Computed values

The (100) surface plane of tetragonal LaRhNiP₂ (space group P4/nmm, tetragonal) (8.1 Å film) was studied in PET-OMat-S (machine-learned potential), where its surface formation energy equals 1.03 J/m^2.
Within r2SCAN, arsenic on the germanium site (As_Ge) (next to 1 Ge and 3 Sn) in trigonal Sn₅Ge₇ (space group P3, trigonal) (1 in 21) (remark: doubtful) is found to have a substitution energy E_sub of 0.08 eV.
Within HSE06, CaZn3RuO6 (space group R-3c) is found to have a largest local spin magnetic moment μ_spin of 1.662 Bohr magnetons.
LaYRu2Pb2Si2 (space group P-1) was studied in HSEsol, where its volume equals 20.9 Å^3/atom.
A neutral tin vacancy defect (Vac_Sn) (next to 4 Si) in tetragonal Sn₃GeSi₂ (space group I-4m2, tetragonal) (30-atom cell) was studied in PBEsol, where its mean outward relaxation of the nearest neighbours around the defect equals -0.824 Å and its largest atomic shift in the host crystal equals 2.654 Å.
A neutral platinum vacancy defect (Vac_Pt) in monoclinic Pt₂Pd₅ (space group C2/m, monoclinic) (28-atom cell, Pd-rich) was studied in r2SCAN, where its defect formation enthalpy ΔH_f equals 1.19 eV.
The (001) surface plane of orthorhombic LaAuS₂ (space group Pmma, orthorhombic) (5.8 Å film) was studied in HISS (remark: doubtful: it includes the strain energy of another functional's geometry), where its surface formation energy equals 0.27 J/m^2.
Within r²SCAN+SOC, Hf substituting for Ti in CaTiSb2 (space group R-3m) (14.3% Hf) is found to have a density of states within about 0.4 eV of the Fermi energy of 0.401 states/eV per atom.
Silicon on the magnesium site (Si_Mg) in NiAs-type MgTe (4.17% Si) was studied in r2SCAN, where its calculated widest gap in the density of states around E_F equals 1.367 eV and its calculated E_LUMO − E_HOMO equals 1.367 eV. In experiments on undoped MgTe (phase not stated), the band gap is 3.6 eV.
The (100) surface of Sc6Zr2O (space group C2/m) (11.6 Å film) was studied in HSE06, where its density of states within about 0.2 eV of the Fermi energy equals 0.654 states/eV per atom.
Within PET-OMAD-S (machine-learned potential), InGaAl4As6 (space group Cm) is found to have a S-wave velocity of the polycrystalline material of 2.786 km/s and a Debye temperature from elastic constants of 321.6 K.
The (010) surface of K2PbSeTe (space group P21/m) (13.5 Å film) was studied in PBEsol+D3(BJ), where its EA equals 2.69 eV.
Within AM05, phosphorus on the oxygen site (P_O) (next to 1 Mn and 2 Ti) in monoclinic TiMnO₄ (space group P2₁/c, monoclinic) (1 in 24) is found to have a net spin magnetic moment per cell of 1 Bohr magnetons and a largest local spin magnetic moment μ_spin of 3.524 Bohr magnetons.
The (11-20) surface of SrNiTeO6 (space group P312) (5.0 Å film) was studied in LDA+U+SOC, where its largest local spin magnetic moment μ_spin equals 0.983 Bohr magnetons and its largest orbital moment magnitude on any atom equals 0.239 Bohr magnetons.
Within PET-OMAD-S (machine-learned potential), a neutral Sb vacancy (next to 3 Pt and 1 Sb) in RhPt3Sb8 (space group R-3) (24-atom cell, from the pure elements) is found to have a defect formation enthalpy ΔH_f of 2.88 eV.
Within r²SCAN-L, rhombohedral SrMo₈C₉ (space group R3m, rhombohedral) (close pair) is found to have a density of states within about 0.4 eV of the Fermi energy of 0.392 states/eV per atom.
Within HSE06, monoclinic Y₄CoNi₃Sn₂ (space group Cm, monoclinic) (remark: doubtful: it includes the strain energy of another functional's geometry) is found to have an enthalpy of mixing ΔH_mix from the Cmmm end members Y₂Ni₂Sn and Y₂Co₂Sn of 88.43 meV atom⁻¹.
Within LDA, the (001) surface plane of monoclinic KCl₂ (space group C2/m, monoclinic) (8.8 Å film) (remark: doubtful: it includes the strain energy of another functional's geometry) is found to have a surface formation energy of 0.29 J/m^2.
Within r2SCAN, half-Heusler YbPdBi (remark: doubtful) is found to have a density of states within about 0.4 eV of the Fermi energy of 5.566 states/eV per atom.
Al substituting for Ga in YAu2Ga2 (space group I4/mmm) (1 in 10) was studied in r2SCAN, where its lattice constant a equals 4.041 Å, its c equals 12.07 Å, its average bond length at the dopant site (8 nearest neighbors) equals 2.718 Å and its atomic volume change ΔΩ/Ω_0 equals -0.049 %.
A two-dimensional structure of monoclinic NbMoS₂Se₂ (space group Cm, monoclinic) (1 layer) was studied in TM (remark: doubtful), where its WF equals 5.57 eV.
Within r²SCAN+SOC, tin on the aluminum site (Sn_Al) in hexagonal Zr₅AlSb₃ (space group P6₃/mcm, hexagonal) (1 in 4) is found to have a density of states within about 0.4 eV of the Fermi energy of 0.435 states/eV per atom.
Within vdW-DF-C09, tetragonal WCr₄ (space group I4/m, tetragonal) is found to have a calculated band-gap energy of 0.00 eV.
A neutral hafnium-on-arsenic antisite (Hf_As) in trigonal Hf₆CuAs₂ (space group P31m, trigonal) (27-atom cell) was studied in r2SCAN, where its density of states within about 0.4 eV of the Fermi energy equals 0.698 states/eV per atom.
The (100) surface plane of tetragonal RuRh₈ (space group I4/mmm, tetragonal) (12.0 Å film) was studied in HSE06 (remark: doubtful: it includes the strain energy of another functional's geometry), where its surface formation energy equals 2.60 J/m^2.
The (001) surface plane of orthorhombic VW (space group Imma, orthorhombic) (17.4 Å film) was studied in PBEsol, where its calculated band-gap energy equals 0.00 eV.
Ti8C4N3O (space group R-3m) was studied in HSE06, where its density of states within about 0.4 eV of the Fermi energy equals 0.263 states/eV per atom.
Within MS-PBEl, triclinic Fe₄Sb₄SeS₃ (space group P1, triclinic) (remark: doubtful) is found to have a CBM effective mass of 2.11 mₑ.
A neutral Rh vacancy (site 1 of 2) in Ta2Rh3 (space group Fdd2) (30-atom cell, Rh-rich) was studied in HSE06 (remark: doubtful: it includes the strain energy of another functional's geometry), where its defect formation enthalpy ΔH_f equals 2.73 eV.
A neutral potassium vacancy defect (Vac_K) in rhombohedral KInO₂ (space group R-3m, rhombohedral) (28-atom cell, from the pure elements) was studied in SevenNet-l3i5 (machine-learned potential), where its defect formation enthalpy ΔH_f equals 2.18 eV.
Within HSE03, the (100) surface plane of orthorhombic Cd₂ZnS₃ (space group Pmn2₁, orthorhombic) (8.0 Å film) is found to have an EA of 3.83 eV.
The (100) surface of Ti2RuCoSi2 (space group Pmn21) (5.7 Å film) was studied in BEEF-vdW, where its density of states within about 0.2 eV of the Fermi energy equals 0.530 states/eV per atom.